HSE06 predicts that the point defect $\mathrm{F_{N}}$ in disilicon dinitride oxide (Cmc2$_{1}$, #36) has a F–Si nearest-neighbour bond length for charge +2 of 1.76 angstrom, an off-centre displacement of the F atom at charge +2 of 0.27 angstrom, a F–Si nearest-neighbour bond length for charge 0 of 1.61 angstrom, an off-centre displacement of the F atom at charge 0 of 1.49 angstrom, a F–Si nearest-neighbour bond length for charge -1 of 1.78 angstrom and an off-centre displacement of the F atom at charge -1 of 1.70 angstrom.